When F on O's site in α-Al2O3 in R-3c (charge -1, F relaxed off the site, like an interstitial beside a vacancy, no free-carrier scattering, 1e20 defects/cm³) is calculated with HSE06 (partly with r²SCAN force constants) + T-matrix and Boltzmann transport (remark: the same calculation in r2SCAN missed its lab check on dopants that give free carriers; the defect's scattering is probably a little low), the 300 K lattice thermal conductivity k⊥c is 24.7 W m⁻¹ K⁻¹ and the phonon thermal conductivity parallel to the c-axis at T = 300 K is 25.7 W m⁻¹ K⁻¹.
We ran r²SCAN + T-matrix and Boltzmann transport on a C atom occupying an Al lattice site in w-aluminum nitride (charge 0, spin moment 1 μB, C off-site after relaxation, direction-averaged) (remark: this method missed its lab check; leaves out scattering by the defect's spin or reorientation) and found that its phonon thermal conductivity at 300 K and a defect density of 1 × 10¹⁷ cm⁻³ is 344 W m⁻¹ K⁻¹, its phononic thermal conductivity at 300 K with 1 × 10¹⁸ defects per cubic centimeter is 341 W m⁻¹ K⁻¹, its lattice thermal conductivity at 300 K for a defect concentration of 1 × 10¹⁹ cm⁻³ is 311 W m⁻¹ K⁻¹, its kph (300 K, defect conc. 1e20 cm⁻³) is 196 W m⁻¹ K⁻¹ and its κph (T = 300 K, n_def = 1 × 10²¹ cm⁻³) is 77.6 W m⁻¹ K⁻¹.
When a Li atom occupying a C lattice site in 4H-silicon carbide (polytype 4H, site C(k), defect charge -1, Li relaxed off-site (akin to interstitial + adjacent vacancy), defect density 1e20 cm^-3, scattering by free carriers excluded, direction-averaged) is calculated with r²SCAN + T-matrix and Boltzmann transport (remark: this method missed its lab check on dopants that give free carriers; the defect's scattering is probably a little low), the κ_lat at 300 K with boundary scattering (L = 20 nm) is 21.1 W m⁻¹ K⁻¹, the κ_lat at 300 K with boundary scattering (L = 100 nm) is 42.4 W m⁻¹ K⁻¹ and the κ_lat at 300 K with boundary scattering (L = 1000 nm) is 87.6 W m⁻¹ K⁻¹.
When a Se atom occupying a N lattice site in beta-silicon nitride (N position 2c on the triad axis, defect charge +1, n_defect = 1 × 10²⁰ cm⁻³, carrier–phonon scattering omitted, orientation-averaged) is calculated with r²SCAN + T-matrix and Boltzmann transport (remark: this method missed its lab check on dopants that give free carriers; the defect's scattering is probably a little low; this method makes the pure crystal's conductivity far too high), the κ_lat at 300 K with boundary scattering (L = 20 nm) is 18.5 W m⁻¹ K⁻¹, the κ_lat at 300 K with boundary scattering (L = 100 nm) is 35.8 W m⁻¹ K⁻¹ and the κ_lat at 300 K with boundary scattering (L = 1000 nm) is 57.4 W m⁻¹ K⁻¹.
We ran r²SCAN + T-matrix and Boltzmann transport on an Y atom occupying a Mg lattice site in magnesia in Fm-3m, cubic (defects of charge +1, ignoring scattering from mobile carriers) (remark: this method missed its lab check on dopants that give free carriers; the defect's scattering is probably a little low) and found that its phonon thermal conductivity at 300 K and a defect density of 1 × 10¹⁷ cm⁻³ is 53.7 W m⁻¹ K⁻¹, its phononic thermal conductivity at 300 K with 1 × 10¹⁸ defects per cubic centimeter is 53.5 W m⁻¹ K⁻¹, its lattice thermal conductivity at 300 K for a defect concentration of 1 × 10¹⁹ cm⁻³ is 51.2 W m⁻¹ K⁻¹, its kph (300 K, defect conc. 1e20 cm⁻³) is 39.7 W m⁻¹ K⁻¹ and its κph (T = 300 K, n_def = 1 × 10²¹ cm⁻³) is 19.7 W m⁻¹ K⁻¹.
We ran PBEsol (partly with r²SCAN force constants) + T-matrix and Boltzmann transport on Al in an interstitial position in cubic indium(III) phosphide in F-43m, cubic (+3 charge state, 1 × 10²⁰ defects per cm³, excluding phonon scattering by free carriers) (remark: the same calculation in r2SCAN missed its lab check on dopants that give free carriers; the defect's scattering is probably a little low) and found that its κ_lat at 300 K with boundary scattering (L = 20 nm) is 3.01 W m⁻¹ K⁻¹, its κ_lat at 300 K with boundary scattering (L = 100 nm) is 5.77 W m⁻¹ K⁻¹ and its κ_lat at 300 K with boundary scattering (L = 1000 nm) is 11.2 W m⁻¹ K⁻¹.
When an As atom occupying an O lattice site in α-gallia in R-3c, rhombohedral (-1 charge state, 1 × 10²⁰ defects per cm³, excluding phonon scattering by free carriers) is calculated with r²SCAN + T-matrix and Boltzmann transport (remark: this method missed its lab check on dopants that give free carriers; the defect's scattering is probably a little low), the 300 K lattice thermal conductivity k⊥c is 11.1 W m⁻¹ K⁻¹ and the phonon thermal conductivity parallel to the c-axis at T = 300 K is 12.0 W m⁻¹ K⁻¹.
We ran r²SCAN + T-matrix and Boltzmann transport on a vanadium atom occupying a Ga lattice site in indium gallium zinc oxide in R3m, rhombohedral (modeled as ordered, q = +2 defects at 1E20/cm³, no phonon scattering by electrons or holes) (remark: this method missed its lab check on dopants that give free carriers; the defect's scattering is probably a little low; the real, disordered material conducts heat much less well) and found that its 300 K lattice thermal conductivity k⊥c is 24.6 W m⁻¹ K⁻¹ and its phonon thermal conductivity parallel to the c-axis at T = 300 K is 18.7 W m⁻¹ K⁻¹.
When a substitutional Y impurity in cubic diamond (carbon) (-1 charge state, 1 × 10²⁰ defects per cm³, excluding phonon scattering by free carriers) is calculated with HSE06 (partly with r²SCAN force constants) + T-matrix and Boltzmann transport (remark: the same calculation in r2SCAN missed its lab check on dopants that give free carriers; from a small supercell, whose images affect the defect strongly), the κ_lat at 300 K with the defects modeled as pure mass disorder is 614 W m⁻¹ K⁻¹ and the phonon thermal conductivity at 300 K with defect-induced force-constant changes but no mass difference is 530 W m⁻¹ K⁻¹.
When F in an interstitial position in zinc-blende Ge0.5Si0.5 (modeled as ordered, q = -1 defects at 1E20/cm³, no phonon scattering by electrons or holes) is calculated with r²SCAN + T-matrix and Boltzmann transport (remark: this method missed its lab check on dopants that give free carriers; the real, disordered material conducts heat much less well), the κ_lat at 300 K with boundary scattering (L = 20 nm) is 9.23 W m⁻¹ K⁻¹, the κ_lat at 300 K with boundary scattering (L = 100 nm) is 22.3 W m⁻¹ K⁻¹ and the κ_lat at 300 K with boundary scattering (L = 1000 nm) is 48.3 W m⁻¹ K⁻¹.
When Sb on B's site in zinc-blende BP in F-43m (charge +2, no free-carrier scattering, 1e20 defects/cm³) is calculated with PBEsol (partly with r²SCAN force constants) + T-matrix and Boltzmann transport (remark: the same calculation in r2SCAN missed its lab check on dopants that give free carriers; from a small supercell, whose images affect the defect strongly), the κ_lat at 300 K with boundary scattering (L = 20 nm) is 26.0 W m⁻¹ K⁻¹, the κ_lat at 300 K with boundary scattering (L = 100 nm) is 56.3 W m⁻¹ K⁻¹ and the κ_lat at 300 K with boundary scattering (L = 1000 nm) is 88.8 W m⁻¹ K⁻¹.
We ran HSE06 (partly with r²SCAN force constants) + T-matrix and Boltzmann transport on oxygen vacancies in monoclinic hafnium dioxide in P2_1/c, monoclinic (threefold-coordinated O site, +2 charge state, free-carrier scattering neglected, defect concentration 1×10²⁰ cm⁻³, directionally averaged) (remark: the same calculation in r2SCAN missed its lab check on dopants that give free carriers; the defect's scattering is probably a little low; the host's anharmonic force constants fit less well than usual; a lower structure may have been missed; this charge state may not be the stable one) and found that its κ_lat at 300 K with boundary scattering (L = 20 nm) is 4.63 W m⁻¹ K⁻¹, its κ_lat at 300 K with boundary scattering (L = 100 nm) is 6.89 W m⁻¹ K⁻¹ and its κ_lat at 300 K with boundary scattering (L = 1000 nm) is 9.49 W m⁻¹ K⁻¹.